Simulation summary

Task: estimate the an NMR calculation (GIPAW in r²SCAN-L, calibrated on measured shifts) result for BCdGaO4 (I-4) (element: Ga).
Answer: mean NMR chemical shift of gallium-71 188 ppm